Task: estimate the DFT (PBE) result for CdIn2S4 in I41/amd.
Answer: calculated largest spacing between adjacent energy levels near the Fermi level 1.043 eV and calculated energy gap between occupied and unoccupied states 1.043 eV
Measurements on CdIn2S4 (Fd-3m) find a band gap of 2.21 eV (300 K, indirect, reflectivity).

Q: What does DFT (PBE) give for Si substituting for As (SiAs) (site 6 of 7) in Al3Ga4As7 in P1 (1 out of 14)?
A: The calculated largest spacing between adjacent energy levels near the Fermi level is 1.224 eV and the calculated energy gap between occupied and unoccupied states is 0.000 eV.

Task: estimate the r2SCAN+rVV10 result for Se substituting for N (site 3 of 4) in Sc5AlN6 in P2/m (1 in 12).
Answer: calculated largest spacing between adjacent energy levels near the Fermi level 0.487 eV and calculated energy gap between occupied and unoccupied states 0.000 eV

Q: What does DFT (PBE) give for Sb substituting for Ni (SbNi) in Ni2SiO4 in Fd-3m (1 out of 8) (remark: doubtful)?
A: The calculated largest spacing between adjacent energy levels near the Fermi level is 0.620 eV and the calculated energy gap between occupied and unoccupied states is 0.000 eV.

Task: estimate the DFT (PBE) result for SbNi2AlO6 in R3.
Answer: calculated largest spacing between adjacent energy levels near the Fermi level 0.904 eV and calculated energy gap between occupied and unoccupied states 0.904 eV

Q: What does optB88-vdW give for O3-CrKS2?
A: The calculated largest spacing between adjacent energy levels near the Fermi level is 1.240 eV and the calculated energy gap between occupied and unoccupied states is 1.240 eV.

Task: estimate the B3LYP result for Cd substituting for In (CdIn) in AlGaInP3 in P3m1 (1 out of 4) (remark: doubtful: the k-mesh, or the interpolation on it, may be too coarse).
Answer: calculated largest spacing between adjacent energy levels near the Fermi level 1.632 eV, total magnetization of the cell 0.000 Bohr magnetons and max. atomic spin moment m_s 0.000 Bohr magnetons

Task: estimate the HSE06@PBE result for Sb substituting for As (SbAs) in LiAsF6 in R-3 (1 out of 4).
Answer: calculated largest spacing between adjacent energy levels near the Fermi level 7.914 eV and calculated energy gap between occupied and unoccupied states 7.914 eV

Task: estimate the DFT (PBE) result for Hf2TiGeO8 in Cm.
Answer: calculated largest spacing between adjacent energy levels near the Fermi level 2.881 eV and calculated energy gap between occupied and unoccupied states 2.881 eV

Q: What does HSE06 hybrid DFT give for ordered AlP0.25As0.75 in Amm2?
A: The calculated largest spacing between adjacent energy levels near the Fermi level is 2.019 eV and the calculated energy gap between occupied and unoccupied states is 2.019 eV.

Task: estimate the r2SCAN+D3(BJ)-ATM result for a neutral P vacancy (VP) (next to 2 Ca, 4 Cd and 1 Sr) in ordered Sr0.5Ca0.5Cd2P2 in C2/m (30-atom supercell).
Answer: calculated largest spacing between adjacent energy levels near the Fermi level 0.677 eV and calculated energy gap between occupied and unoccupied states 0.000 eV

Task: estimate the HSE06 hybrid DFT result for C substituting for N in Li2MnN2 in P-3m1 (6.25% C).
Answer: calculated largest spacing between adjacent energy levels near the Fermi level 1.117 eV, calculated energy gap between occupied and unoccupied states 0.337 eV, total magnetization of the cell 23 Bohr magnetons and max. atomic spin moment m_s 3.170 Bohr magnetons